First-principles data

BaGdO₂ (R3̄m, no. 166), interstitial C atom
functional: r²SCAN
change in total magnetization of the cell upon insertion of one C atom: 0.11 μB

ScHf₃N₄ (Pm3̄m, no. 221), interstitial C atom
functional: r²SCAN
change in total magnetization of the cell upon insertion of one C atom: 0.00 μB

YZr₃N₄ (Pm3̄m, no. 221), interstitial C atom
functional: r²SCAN
change in total magnetization of the cell upon insertion of one C atom: 0.00 μB

HfTaN₂ (Pbcm, no. 57), interstitial C atom
functional: r²SCAN
change in total magnetization of the cell upon insertion of one C atom: 0.00 μB

α-NbO2 (I41/a), interstitial C
functional: r²SCAN
change in total magnetization of the cell upon insertion of one C atom: 0.00 μB